{"compound": "amorphous InGaZnO4 of low density (5.53 g/cm³)", "system": "Ga atom (bonded to 4 O; 3.36 Å from the defect) at an O vacancy (charge +2; the missing O was bonded to 1 In and 3 Zn; nearest metals Zn at 2.1 Å, In at 2.2 Å, Zn at 2.7 Å, Zn at 2.8 Å and Ga at 3.3 Å)", "method": "LAK on r²SCAN geometries", "remark": "such values missed their lab check; a learned potential made the glass; the sign means little, as η is near 1", "quadrupole coupling C_Q of ⁷¹Ga [MHz]": -18.9}